Simulation summary

a-GaZnO (Ga:Zn = 5:1), O atom (bonded to 2 Ga and 1 Zn; 2.99 Å from the defect) at an O vacancy holding one H (charge -1; as H on metal; the missing O was bonded to 3 Ga; nearest metals Ga at 1.9 Å, Ga at 2.0 Å, Ga at 2.5 Å, Ga at 2.9 Å and Zn at 3.0 Å) by r²SCAN (remark: such values missed their lab check; a learned potential made the glass; metals trap two of the electrons; includes a lasting rearrangement of the glass; the sign means little, as η is near 1) -> nuclear quadrupole coupling constant C_Q of ¹⁷O 4.62 MHz, EFG tensor asymmetry 0.98
Si-Si back-bond oxidation of edge Si(OH)2-Si on an H-saturated Si10 cluster mimicking a (100) silicon face, by H2O2 and F⁻ in water, alternative pathway (not the lowest found), stepwise oxidation, +3 explicit H2O, 1 M etchant preassociated by ωB97M-V/SMD//B3LYP-D4 (remark: this method missed its lab check) -> largest free energy barrier at 25 °C measured from the reactants or any preceding minimum 62.6 kJ/mol
rutile (TiO2), Ga(Ti)-Al(Ti), charge -2, atom: O with 1 Ti at 1.85 Å, 1 Al at 1.89 Å and 1 Ga at 1.97 Å, 1.9 Å from the defect by r²SCAN -> ground-state q_Bader(O) -1.29 e, Bader charge difference Δq of O (defective minus pristine crystal) -0.12 e
clean Pt(111), Mo atom (in C5MoO5; bonded to 4 C and O, and to 2 Pt of the surface) of reacted Mo(CO)6 (split into C5MoO5 (on Pt) and CO (on Pt)), at a coverage of 0.94/nm² by PBEsol ΔSCF on r²SCAN+rVV10 geometries (remark: not checked against measurements; other products may be lower; less sure for a transition metal in a compound) -> Mo 3d5/2 core-level shift vs. Mo bonded to 6 C in gaseous molybdenum hexacarbonyl (adsorbate-free surface work function added) -1.27 eV
substitutional hydrogen on an oxygen site, H_O, in amorphous indium aluminum zinc oxide (In:Al:Zn = 3:1:2), average over sites, Fermi energy at the conduction band bottom, with respect to ½O2 and ½H2 by HISS (remark: a learned potential made the glass; not checked against measurements; some of its traps are shallow in r2SCAN, and may ionise in a larger cell; at some sites another trap is over 1 eV lower) -> formation energy of the defect in the -1 charge state 4.45 eV
antipolar o-ZrO2 (Pbca) with 12.5% Gd cation substitution compensated by 3.12% vacancies on the O sublattice, epitaxially strained to the (111) plane of the polar phase at 0% biaxial strain, in its own lowest-energy orientation, single Zr28Gd4O62 SQS by r²SCAN+rVV10 -> mean atomic charge of Gd from Bader analysis 2.21 e, mean atomic charge of Zr from Bader analysis 2.68 e, mean atomic charge of O from Bader analysis -1.35 e
protonolysis reaction RhF6(g) + HCOOH(g) → Rh(HCOO)F5(g) + HF(g) by ωB97X-D3(BJ) -> transition-state entropy at 298 K and 1 bar (relative to the separated reactants, quartet path, step 2 of 3) -134.5 J/(mol K), zero-point contribution to the transition-state enthalpy (relative to the separated reactants, quartet path, step 2 of 3) 0.5 kJ/mol
monoclinic HfO2 (P2_1/c), W(Hf)-Al(Hf), charge -1, spin 1, about C1 symmetry, nucleus: O with 2 Hf at 2.04 to 2.11 Å and 1 W at 2.08 Å, 2.08 Å from the atom with the most spin by r²SCAN on HSE06 geometries -> ¹⁷O NQCC -2.66 MHz, net unpaired spin inside the atomic Voronoi polyhedron 0.083 electrons
thermal Ru ALD on Ru(10-15) using (ethylbenzene)(1,3-butadiene)Ru(0) and CH3OH, doses: 10 Pa for 2 s then 100 Pa for 10 s, with 5 s purges, PhEt: ethylbenzene by a mean-field microkinetic model on RPBE//rev-vdW-DF2 (worse than guessing on published processes) (remark: this model missed its lab check; every site acts as a step edge in the model; the precursor already loosens a ligand as it lands; the model has no sink for the precursor's carbon, so any that stays limits growth; no growth of Ru, with solid C favoured; that may be false, as this functional puts deposition too far uphill) -> net Ru deposition per ALD cycle at 300 °C 0.00 atoms/nm², net Ru deposition per ALD cycle at 400 °C 0.00 atoms/nm²
AlN(10-10) (bare), gain peak (mostly the C-H stretch of CH3 bonded to N) in the infrared difference spectrum (after less before, reacting groups only, field normal to the surface, 20 cm-1 line width) of the step Hf(NMe2)4 → Hf(NMe2)3* + NMe2*, lateral cell size 0.9 nm² by r²SCAN+rVV10 (remark: the product may have lower forms) -> harmonic frequency 2538 cm⁻¹
an SnS-type monolayer of Sn2SSe (Sn and S above, Sn and Se below), in a form with the polar displacement turned along the zigzag axis, on the polar form's lattice by DFT-LDA (remark: not checked against measurements) -> E − E_polar 6.75 meV per 4-atom cell
As2Se3 (C2/m), point defect Pd(As), at the 4i position with 3 Se nearest neighbours at 2.47 Å on average by DD-RSH-CAM (remark: this method missed its lab check) -> highest stable charge state 1 e
the reactant complex of the gas-phase ligand exchange MoO2I2 + Al(C2H5)3 → MoO2(C2H5)I + Al(C2H5)2I, singlet by ωB97X-D3(BJ) -> r_Mo–I (bond cleaved in the reaction) 2.55 Å, MBO of the Mo–I bond that breaks in the reaction 1.20, r_Al–C (bond cleaved in the reaction) 1.98 Å, MBO of the Al–C bond that breaks in the reaction 1.00, r_Mo–C (bond formed during the reaction) 3.81 Å, Mayer bond order for the molybdenum–carbon bond established in the course of the reaction 0.00
HfSiO4 (amorphous), reaction Hf-O + H2S → Hf-SH + H-O of one molecule with one Hf-O bond, for one reaction site picked to give a low-energy transition state, where O joining 1 Si and 1 Hf at 164° is displaced from Hf bonded to 6 O, breaking a 2 Å bond by transition-state theory on r²SCAN+rVV10 (remark: not checked against measurements; a learned potential made the glass; other bonds change too; the attacked bond doesn't fully break; a higher saddle may lie on the way; no tunnelling or back reaction) -> base-10 logarithm of the ZPE-inclusive rate prefactor in s⁻¹ at 25 °C 14.1, base-10 logarithm of the ZPE-inclusive rate prefactor in s⁻¹ at 400 °C 13.5, base-10 logarithm of the ZPE-inclusive rate prefactor in s⁻¹ at 900 °C 13.4
H/Si(100)-(2×1) at 1 ML coverage (one H on each dimerized Si), band of the bend of CH bonded to two C (mixed with the C-C stretch of CH bonded to two C; the highest in wavenumber of 9 such; one mode per cell) at the reacting site after the step Si-H* + SiPh(OMe)3 → Si-SiPh(OMe)2* + MeOH, lateral cell size 1.2 nm² by r²SCAN+rVV10 (remark: the product may have lower forms) -> contribution of the assigned motion to the band 73 %
CuI (F-43m), in shear on (111) along [1-10], other stresses relaxed by RPBE (remark: not checked against measurements; another distortion may set in much earlier) -> engineering shear strain at peak shear stress 29.8 %
otherwise clean AlAs(110), reaction AsH3(g) + Cl* → AsH2* + HCl(g) (exchange with a surface group; the molecule's H atom bonds to the surface group's Cl atom, and the rest of the molecule stays on the surface) at a surface Al atom, a neighbouring As bears H, 1.36 nm² cell by HSE06-D3(BJ)//r²SCAN+rVV10 (remark: not checked against measurements) -> adsorption energy prior to reaction (negative values indicate binding) -1.24 eV, ΔE_rxn (separated reactants → separated products) 1.16 eV, energy change on going from infinitely separated reactants to surface-bound products, before any desorb 0.56 eV, gaseous product desorption energy 0.61 eV
hydroxylated α-Al2O3(0001) with a bridging OH density of 15.3 nm⁻², band of the symmetric Si-O stretch of O bonded to C and Si (the lower in wavenumber of 2 such; one mode per cell) at the reacting site after the step O-H* + SiPh(OMe)3 → O-SiPh(OMe)2* + MeOH, lateral cell size 1.4 nm² by r²SCAN+rVV10 (remark: such values missed their lab check in r2SCAN+rVV10; the product may have lower forms) -> harmonic frequency 680 cm⁻¹
HCOOH(ads) → CHOH(ads) + O(ads) on Ir(211) with 1.6 nm⁻² of preadsorbed hexafluoroacetylacetonate, 1.82 nm² cell, hfac: hexafluoroacetylacetonate by r²SCAN+rVV10//rev-vdW-DF2 (remark: not checked against measurements) -> ΔE_rxn (species adsorbed separately) -0.09 eV
trimethyl(methylcyclopentadienyl)platinum(IV) on the clean W(110) surface, adsorbed without dissociation, 0.88/nm² by r²SCAN+rVV10 (remark: partly dissociated, with a bond stretched by over 18%; at best metastable, as a reacted form is lower in r2SCAN+rVV10) -> net charge of the adsorbed species by Bader partitioning -1.88 e, adsorption-induced work function change -0.96 eV
2H-WSe2 (P63/mmc) with Si on 2.08% of the Se sites (6.7×10²⁰ cm⁻³), bulk layered crystal, periodic array of neutral dopants, at the undoped r2SCAN+rVV10 lattice, no spin-orbit coupling by r²SCAN on r²SCAN+rVV10 geometries (remark: not checked against measurements) -> band velocity relative to the undoped band's, corrected for the dopant array's band folding, valence band, at the level one hole per dopant would reach 0.77, Bloch spectral weight retained by the unfolded valence band at the level corresponding to one hole per dopant 74 %, fraction of valence-band states on Si at the Fermi energy set by one hole per dopant 1.5 %, share of the band on the replaced atom before doping, valence band, at the level that one hole per dopant would reach 0.5 %
low quartz (SiO2), K(i)-C(O), total spin moment of 2 μB in the +1 charge state and 1 μB in the 0 charge state, with a metastable structure in the 0 charge state by DD-r²SCAN -> (+/0) CTL above the VBM 6.01 eV, (+/0) CTL below the CBM 4.57 eV
ferroelectric LiTaO3 (R3c), Sc on Li's site by DD-RSH-CAM (remark: a further charge may be stable) -> highest stable charge state 2 e, lowest thermodynamically stable charge state 0.00 e
gas-phase dissociation V(SMe)4 → V(SMe)3 + SMe by ωB97M-V//ωB97X-D3(BJ) (remark: not checked against measurements) -> D_0 2.33 eV
monoclinic ZrO2 (P21/c), Se on O's site, on the O site with 4 Zr neighbours at a mean 2.21 Å, net spin 0 μB at charge +4 and 1 μB at charge +3, in a metastable form at charge +3 by DD-r²SCAN (remark: it has rearranged away from the named sites; one charge is never the lowest (negative U); such values missed their lab check) -> E_em^vert (e⁻ capture, initial q = +4) 0.99 eV, vertical photoionization energy for electron emission from charge state +3 5.12 eV
amorphous In-Ga oxide (In:Ga = 2:1), O atom (bonded to 3 In and 1 Ga; 3.49 Å from the defect) at an O vacancy holding two H (charge +2; as one H on metal and a hydroxyl; the missing O was bonded to 1 In and 2 Ga; nearest metals Ga at 2.0 Å, Ga at 2.1 Å, In at 2.4 Å, In at 3.0 Å and Ga at 3.7 Å) by LAK on r²SCAN geometries (remark: such values missed their lab check; a learned potential made the glass) -> nuclear quadrupole coupling constant C_Q of ¹⁷O 2.12 MHz
4H-SiC (P63mc), Au on Si's site, 4H polytype, charge -2, spin 1/2, on the hexagonal site of Si, about Cs symmetry, nucleus: Au with 4 C at 2.14 to 2.17 Å, part of the defect and with the most spin by HSE -> net unpaired spin inside the atomic Voronoi polyhedron 0.249 electrons, s-projected spin magnetization within the atom's PAW sphere -0.005 electrons, p contribution to the site's PAW-sphere spin magnetisation 0.075 electrons, d-projected spin magnetization within the atom's PAW sphere 0.154 electrons
hydroxylated (111) surface of MgO bearing 13.1 bridging OH groups per nm², following replacement of 13.1 of these groups per nm² with fluorine, reaction OH(surface) + HF(g) → F(surface) + H2O(g), lateral cell area of 0.92 nm² by rev-vdW-DF2//r²SCAN+rVV10 (remark: not checked against measurements) -> mean reaction energy between zero coverage and this coverage -0.66 eV, incremental reaction energy, averaged from 9.8 per nm² up to this coverage -0.41 eV
gaseous BOI, name: iodooxoboron by G0W0@ωB97X-D3(BJ)//ωB97X-D3(BJ) (remark: not checked against measurements) -> IE of occupied level 5, numbered from the top with degenerate levels merged 23.0 eV, IE of occupied level 6, numbered from the top with degenerate levels merged 30.8 eV
beta-Si3N4 (P63/m), Al on Si's site next to C on Si's site, in its lowest form at each charge by DD-r²SCAN (remark: not checked against measurements) -> relaxation volume in charge state -1 with the Fermi level at the valence band maximum -6.3 Å^3, relaxation volume at charge -1, Fermi level at the bottom of the conduction band -8.6 Å^3, dΔE_f/dε for (001) in-plane biaxial strain (positive in tension), q = -1, ε_F = 0 at the VBM 181 meV/%, strain derivative of the defect formation energy for uniaxial stress along [100] (tensile strain positive), charge state -1, E_F at the VBM, minimum over defect orientations 40 meV/%, strain coefficient of the formation energy (tension positive) for uniaxial loading along [100] with free lateral relaxation, most positive over orientations, charge -1, Fermi level at E_V 70 meV/%
gaseous GeFBr3, name: tribromofluorogermane by binary-encounter-Bethe (BEB) theory on G0W0 levels//ωB97X-D3(BJ) (remark: not checked against measurements) -> electron-impact total ionization cross section (TICS) at 100 eV 15.0 Å², electron-impact total ionization cross section (TICS) at 200 eV 11.5 Å², electron-impact total ionization cross section (TICS) at 500 eV 6.64 Å², electron-impact total ionization cross section (TICS) at 1000 eV 3.99 Å²
additional Cl atom in a-TiN, in one cell, at the highest saddle of the easiest endless path, with nearby atoms Ti 2.34, Ti 2.39, Ti 2.44, N 2.55, N 2.60, Ti 2.62, N 2.68, Ti 2.97 Å away, without zero-point energy by RPBE on rescaled r²SCAN geometries (remark: not checked against measurements; the glass itself settled at a site, which makes this unsure; a most stable site has a host atom moved to another place, and a lower one may have been missed; one hop may have a higher saddle; an unconverged hop may be higher; for H in metallic glasses such barriers are mostly above the measured ones; a learned potential made the glass) -> diffusivity activation energy (E_a) 3.31 eV